Computed values

Compound	Space group	Case	Theory	Remark	Result	observed
Y4O5	I4cm	-	r²SCAN	-	atomic volume 16.7 Å3/atom	-
FeVSiO5	P4122	-	r²SCAN+U	-	atomic volume 11.2 Å3/atom	-
In4Sn3O12	R3	-	r²SCAN	-	calculated band-gap energy 1.61 eV	In4Sn3O12 (R-3): optical gap 3.5 eV (rough estimate from transmission spectrum, degenerate n-type sputtered film, optical transmission)
TiTa2O7	I-4m2	-	r²SCAN+rVV10	-	ΔHf -3.17 eV per atom	-
Mg2Sc3TiS8	R-3m	-	HSE06	the magnetic order is undecided	net spin moment 0.07 μB/atom	-
NaMgIrH6	P-43m	-	r²SCAN	-	ΔHf -0.48 eV per atom	-
TcOsSb4	P2/m	(010) surface	r²SCAN	-	work function Φ 4.64 eV	-
NiAlO2	C2/m	u: 5.0, double counting: following, bands: pbesol, kelvin: 600	PBEsol+DMFT at 600 K with U = 5 eV, paramagnetic	-	paramagnetic DMFT band gap 0.0 eV; DMFT mass enhancement 1/Z 2.28; γ per formula unit (DMFT) 16.8 mJ/(mol K²); largest persistent on-site moment along one axis in the paramagnetic DMFT solution 0.57 μ_B; largest instantaneous local magnetic moment along one axis from DMFT 1.16 μ_B	-
LaBi3O6	P-1	-	r²SCAN+rVV10	-	ΔHf -1.90 eV per atom	-
YMo4N5	C2/m	-	r²SCAN	the magnetic order is undecided	maximum on-site magnetic moment 0.27 μ_B; volume magnetization μ0M 0.00 T; magnitude of the spin polarisation P at the Fermi energy 0.00 %; E(lowest non-FM order) − E(FM) -1 meV per magnetic atom	-
RaHfO3	Pm-3m	-	r²SCAN	-	shear modulus 108 GPa; elastic modulus 267 GPa	-
Zr2TiO6	P-1	-	HSE06	-	calculated minimum direct band gap 4.72 eV	-